When MnPt$_4$CoNi$_3$ [Imm2] ((001) plane strained biaxially by +3%, remaining dimensions unchanged) is calculated with DFT-PBEsol, the DOS within ~0.2 eV of E$_F$ is 1.136 states/eV per atom, the spin polarization around the Fermi energy is -39.88 %, the maximum spin magnetic moment on a single atom is 3.420 μB, the energy difference ΔE with respect to the unstrained lattice is 35.69 meV per atom and the average in-plane stress (σ$_{xx}$ + σ$_{yy}$)/2 (tensile > 0) is 13.63 GPa. When α-Ta2C [P-3m1] (+3% biaxial strain in the (11-20) plane) is calculated with DFT-PBEsol, the theoretical energy gap is 0.00 eV. Experiment gives unstrained Ta2C (P-3m1) a band gap of 0 eV (a metal, no gap). We ran PBEsol+DMFT on ZrVI6 [P-31m] and found that its theoretical energy gap is 1.40 eV. We ran DFT-r2SCAN on Hf3Ni3Ge2Si [P-62m] (+1.2% biaxial strain in the (10-10) plane) and found that its DOS within ~0.2 eV of E$_F$ is 0.459 states/eV per atom, its energy difference ΔE with respect to the unstrained lattice is 3.430 meV per atom and its average in-plane stress (σ$_{xx}$ + σ$_{yy}$)/2 (tensile > 0) is 3.093 GPa. When TiTa$_2$Nb$_4$ [C2/m] is calculated with DFT-r2SCAN, the D$_{calc}$ is 10.37 g/cm³, the mean NN distance is 2.787 Å, the cell parameter a is 10.19 Å, the b-axis lattice constant is 3.312 Å, the c-axis lattice parameter is 7.521 Å and the cell angle beta (conventional cell) is 99.50 deg. We ran SCAN on Sr$_2$RuS$_4$ [I4/mmm] (remark: doubtful: it includes the strain energy of another functional's geometry) and found that its enthalpy of formation is -1.33 eV atom⁻¹. When Al$_4$N$_2$AsSb [P3m1] (at a pressure of 10 GPa) is calculated with MACE-MPA-0 (machine-learned potential), the cell volume per atom is 14.8 Å³/atom. When LiNbIrAl [P4/nmm] is calculated with DFT-HSE06 (remark: doubtful: it includes the strain energy of another functional's geometry), the E − E(F$\bar{4}$3m ordering) is 226.8 meV per atom.